Calculated properties

| Formula | Space group | Functional | Result | measured |
|---|---|---|---|---|
| Mg3ZrS4 | P63/mmc | r2SCAN | calculated density 3.44 g/cm3; ΔE vs. competing phases 42 meV per atom; E_coh 4.51 eV atom⁻¹ | - |
| Zr3Al | Pm-3m | r2SCAN | calculated density 5.95 g/cm3; ΔE vs. competing phases -11 meV per atom; E_coh 5.48 eV atom⁻¹; DOS at the Fermi level 0.68 per eV per atom | density = 5.971 g/cm³ (X-ray density) |
| ScMoGe | P-62m | r2SCAN | calculated density 6.76 g/cm3; ΔE vs. competing phases 167 meV per atom; E_coh 4.96 eV atom⁻¹; DOS at the Fermi level 0.51 per eV per atom | - |
| PdTiCl6 | I212121 | r2SCAN | calculated density 2.20 g/cm3; ΔE vs. competing phases 26 meV per atom; E_coh 3.45 eV atom⁻¹ | - |
| Li3Cd3Ga2Nb4O8 | P-3m1 | r2SCAN | calculated density 6.58 g/cm3; E_coh 5.06 eV atom⁻¹; DOS at the Fermi level 0.076 per eV per atom | - |
| alpha-Bi2Mo3O12 | - | r2SCAN | calculated density 6.21 g/cm3; ΔE vs. competing phases -3 meV per atom; E_coh 5.18 eV atom⁻¹ | density = 6.07 g/cm³ (288 K) |
| LiGaSe2 | P-4m2 | r2SCAN+rVV10 | calculated density 4.30 g/cm3; ΔE vs. competing phases 21 meV per atom; E_coh 3.53 eV atom⁻¹ | LiGaSe2 (Pna21): density = 4.24 g/cm³ (single crystal, calculated from X-ray cell) |
| Y2Zr4O11 | Cm | r2SCAN | calculated density 5.75 g/cm3; ΔE vs. competing phases -9 meV per atom; E_coh 7.47 eV atom⁻¹ | Zr0.8Y0.4O2.2 (alloy, cubic, Fm-3m): density = 5.75 g/cm³ (single crystal, 298 K) |
| Y17FeMo6O36 | P1 | r2SCAN+U | calculated density 5.36 g/cm3; ΔE vs. competing phases 15 meV per atom | - |
| PbZnO2 | P3121 | r2SCAN | calculated density 7.89 g/cm3; ΔE vs. competing phases 166 meV per atom; E_coh 3.77 eV atom⁻¹ | - |
| sinhalite (MgAlO(BO3)) | - | r2SCAN | calculated density 3.37 g/cm3; ΔE vs. competing phases 21 meV per atom; E_coh 6.26 eV atom⁻¹ | density = 3.48 g/cm³ (sinhalite, specific gravity) |
| Mo3Au2N2 | P-3m1 | r2SCAN | calculated density 13.04 g/cm3; ΔE vs. competing phases 81 meV per atom; E_coh 4.99 eV atom⁻¹; DOS at the Fermi level 0.50 per eV per atom | - |